{"compound": "sapphire (aluminium oxide)", "system": "magnesium on the aluminum site adjacent to gallium on the aluminum site, charge +1, spin 1, about C1 symmetry, nucleus: O with 3 Al at 1.83 to 1.92 Å and 1 Mg at 1.96 Å, 4.24 Å from the atom with the most spin", "method": "HSE06", "smallest-magnitude principal value of the ¹⁷O hyperfine tensor [MHz]": 2.17, "¹⁷O principal hyperfine coupling constant (middle by magnitude) [MHz]": 2.26, "¹⁷O principal hyperfine coupling constant (largest in magnitude) [MHz]": -20.7, "core contribution to the ¹⁷O Fermi contact term [MHz]": 6.21}
{"compound": "HfZrO4", "space_group": "Pc", "system": "Ta on Hf's site next to Y on Zr's site, polar orthorhombic phase, Hf and Zr in alternate (001) planes, charge -1, spin 1/2, about C1 symmetry, nucleus: O with 1 Ta at 2.04 Å, 1 Zr at 2.14 Å and 1 Hf at 2.16 Å, 2.04 Å from the atom with the most spin", "method": "HSE06", "smallest-magnitude principal value of the ¹⁷O hyperfine tensor [MHz]": -3.41, "¹⁷O principal hyperfine coupling constant (middle by magnitude) [MHz]": 7.33, "¹⁷O principal hyperfine coupling constant (largest in magnitude) [MHz]": 8.31, "core contribution to the ¹⁷O Fermi contact term [MHz]": 0.96}
{"compound": "o-hafnium dioxide", "space_group": "Pca2_1", "system": "scandium on the hafnium site adjacent to fluorine on the oxygen site, charge +1, spin 1/2, on the O site with 3 Hf at a mean 2.10 Å, about C1 symmetry, nucleus: O with 4 Hf at 2.14 to 2.24 Å, 2.69 Å from the atom with the most spin", "method": "HSE06", "remark": "a lower, rearranged state exists; the electron may be partly the host's own", "smallest-magnitude principal value of the ¹⁷O hyperfine tensor [MHz]": 1.10, "¹⁷O principal hyperfine coupling constant (middle by magnitude) [MHz]": 1.12, "¹⁷O principal hyperfine coupling constant (largest in magnitude) [MHz]": -12.7, "core contribution to the ¹⁷O Fermi contact term [MHz]": 3.57}